1. orthorhombic KZn2F5 (Immm): rSCAN calculated band gap E_g 4.8 eV
2. orthorhombic trisodium phosphate (Pnma): LDA calculated band gap E_g 3.7 eV
3. orthorhombic Sc2GaSb (Cmcm), under uniaxial strain of -1.2% in the [001] direction: HSE06 calculated band gap E_g 0.0 eV
4. monoclinic ordered Ga0.25Al0.75P0.75As0.25 (Pm): AM05 calculated band gap E_g 1.3 eV
5. Li2CoCrO4 (C2/m), +1.5% uniaxial strain along [001]: HSE06 calculated band gap E_g 3.7 eV
6. CuAgBiO3 (Pc): HSE12s+SOC calculated band gap E_g 0.4 eV
7. tetragonal Pb4Fe3O8F (P4/mmm), under an applied pressure of 3 GPa: PBEsol+DMFT calculated band gap E_g 0.9 eV
8. trigonal FeSb2O6 (P-31m), P-31m atomic arrangement with 67% mixed pairs: LDA calculated band gap E_g 0.0 eV
9. triclinic C6H10Cl4N4Pt (P-1), under an applied pressure of 1 GPa: HISS calculated band gap E_g 4.7 eV
10. ScGaBr6 (Fm-3m): HSE06 calculated band gap E_g 1.6 eV
11. rhombohedral V3Mo2 (R-3m), under uniaxial strain of +3% in the [11-20] direction: r2SCAN calculated band gap E_g 0.0 eV
12. orthorhombic NbRuCoPt (Pmmm): BEEF-vdW calculated band gap E_g 0.0 eV